Calculated properties

When the (10-11) facet of ordered W0.5Mo0.5Ru3 in P-3m1 (slab thickness = 8.3 Å) is calculated with r2SCAN+SOC, the density of states within about 0.2 eV of the Fermi level is 1.028 states/eV per atom.
When the (0 1 0) facet of CaPtGa2 in Cmcm (slab thickness = 15.1 Å) is calculated with WC, the work function is 2.32 eV.
When Au3Ag3Ga in P63/m is calculated with GGA-PBEsol, the elastic constant C33 is 193.6 GPa, the elastic constant C44 is 21.22 GPa, the Poisson's ratio (Hill average) is 0.412, the longitudinal speed of sound in a polycrystal is 3.466 km/s, the transverse speed of sound in a polycrystal is 1.338 km/s and the elastic Debye temperature is 177.0 K.
When pyrite-type palladium diarsenide is calculated with SCAN, the density of states within about 0.4 eV of the Fermi level is 0.232 states/eV per atom.
We ran HSE on AuSn2Sb in R-3m (remark: doubtful: it includes the strain energy of another functional's geometry) and found that its formation energy is -0.01 eV/atom.
We ran HSE on the Li_Ga defect (site 3 of 3) in Y2Au3Ga4Al in C222 (on 1 of 12 sublattice sites) and found that its density of states within about 0.4 eV of the Fermi level is 0.328 states/eV per atom.
We ran GGA-PBEsol on the (1 1 0) facet of Mg5AgIn4 in P4/mmm (slab thickness = 4.6 Å) (remark: doubtful) and found that its work function is 3.91 eV.
When Co3Pt4Cu in P4/mmm is calculated with MACE-MPA-0 (machine-learned potential), the elastic constant C44 is 118.6 GPa, the Poisson's ratio (Hill average) is 0.308, the longitudinal speed of sound in a polycrystal is 4.749 km/s, the transverse speed of sound in a polycrystal is 2.501 km/s and the elastic Debye temperature is 348.7 K.
When the Mo_Cd defect in chalcopyrite cadmium tin phosphide in I-42d (on 1 of 8 sublattice sites) is calculated with r²SCAN, the lattice constant a is 5.890 Å, the lattice constant c is 11.64 Å, the mean distance from the doped site to its 4 nearest neighbours is 2.349 Å and the change in volume per atom is -1.129 %.
When tetratantalum hafnium pentacarbide (HfTa4C5) in I4/m is calculated with GGA-PBEsol, the computed band gap is 0.00 eV.
When the (1 0 0) facet of CaTaNO2 in I4/mcm (slab thickness = 8.1 Å) is calculated with HSE, the surface energy is 1.26 J/m2.
When AuAsS in Pca21 is calculated with HSE06+D3, the computed band gap is 0.95 eV.